Calculated properties

Within r2SCAN, quasi-harmonic to first order, BaCuN (space group C2/c) is found to have a direction-averaged linear expansion coefficient α_L(300 K) computed with the r2SCAN functional of 12.1 ×10⁻⁶ K⁻¹, a mean α_L (r²SCAN, 300–1000 K) of 12.87 ×10⁻⁶ K⁻¹, a thermodynamic Gruneisen parameter γ_th at room temperature from the r2SCAN meta-GGA of 1.17 and a r2SCAN thermal pressure coefficient at room temperature of 2.06 MPa/K.
Fe₇Co (space group Im3̄m) was studied in r2SCAN, quasi-harmonic to first order, where its direction-averaged linear expansion coefficient α_L(300 K) computed with the r2SCAN functional equals 11.34 ×10⁻⁶ K⁻¹, its mean α_L (r²SCAN, 300–1000 K) equals 12.4 ×10⁻⁶ K⁻¹, its thermodynamic Gruneisen parameter γ_th at room temperature from the r2SCAN meta-GGA equals 1.91 and its r2SCAN thermal pressure coefficient at room temperature equals 6.28 MPa/K.
ScGeSi (space group Cmcm) was studied in r2SCAN, quasi-harmonic to first order, where its direction-averaged linear expansion coefficient α_L(300 K) computed with the r2SCAN functional equals 13.5 ×10⁻⁶ K⁻¹, its mean α_L (r²SCAN, 300–1000 K) equals 14.47 ×10⁻⁶ K⁻¹, its thermodynamic Gruneisen parameter γ_th at room temperature from the r2SCAN meta-GGA equals 1.58 and its r2SCAN thermal pressure coefficient at room temperature equals 3.39 MPa/K.
Within r2SCAN, quasi-harmonic to first order, delta′-NbN (space group P63/mmc) is found to have a direction-averaged linear expansion coefficient α_L(300 K) computed with the r2SCAN functional of 4.9 ×10⁻⁶ K⁻¹, a mean α_L (r²SCAN, 300–1000 K) of 6.14 ×10⁻⁶ K⁻¹, a thermodynamic Gruneisen parameter γ_th at room temperature from the r2SCAN meta-GGA of 1.66 and a r2SCAN thermal pressure coefficient at room temperature of 4.78 MPa/K. When NbN (cubic, Fm-3m) is measured, the linear thermal expansion coefficient is 10.1 10⁻⁶/K (293 to 1273 K).
ZB gallium arsenide was studied in r2SCAN, quasi-harmonic to first order, where its direction-averaged linear expansion coefficient α_L(300 K) computed with the r2SCAN functional equals 6.4 ×10⁻⁶ K⁻¹, its mean α_L (r²SCAN, 300–1000 K) equals 7.0 ×10⁻⁶ K⁻¹, its thermodynamic Gruneisen parameter γ_th at room temperature from the r2SCAN meta-GGA equals 0.816 and its r2SCAN thermal pressure coefficient at room temperature equals 1.38 MPa/K. In the lab, GaAs (F-43m) shows a linear thermal expansion coefficient of 5.7 10⁻⁶/K (rounded guide value) and a Grüneisen parameter of 0.72 (298 K).
LiTa₃B₈ (space group P6/mmm) was studied in r2SCAN, quasi-harmonic to first order, where its direction-averaged linear expansion coefficient α_L(300 K) computed with the r2SCAN functional equals 7.6 ×10⁻⁶ K⁻¹, its mean α_L (r²SCAN, 300–1000 K) equals 9.57 ×10⁻⁶ K⁻¹, its thermodynamic Gruneisen parameter γ_th at room temperature from the r2SCAN meta-GGA equals 1.41 and its r2SCAN thermal pressure coefficient at room temperature equals 4.11 MPa/K.
niobium tin carbide MAX phase was studied in r2SCAN, quasi-harmonic to first order, where its direction-averaged linear expansion coefficient α_L(300 K) computed with the r2SCAN functional equals 7.6 ×10⁻⁶ K⁻¹, its mean α_L (r²SCAN, 300–1000 K) equals 8.27 ×10⁻⁶ K⁻¹, its thermodynamic Gruneisen parameter γ_th at room temperature from the r2SCAN meta-GGA equals 1.69 and its r2SCAN thermal pressure coefficient at room temperature equals 3.79 MPa/K. When it is measured, the linear thermal expansion coefficient is 7.8 10⁻⁶/K (211 MAX phase, polycrystal, dilatometry).
Within r2SCAN, quasi-harmonic to first order, Zn₃Ta₂O₈ (space group C2/c) is found to have a direction-averaged linear expansion coefficient α_L(300 K) computed with the r2SCAN functional of 6.7 ×10⁻⁶ K⁻¹, a mean α_L (r²SCAN, 300–1000 K) of 7.9 ×10⁻⁶ K⁻¹, a thermodynamic Gruneisen parameter γ_th at room temperature from the r2SCAN meta-GGA of 1.03 and a r2SCAN thermal pressure coefficient at room temperature of 2.93 MPa/K.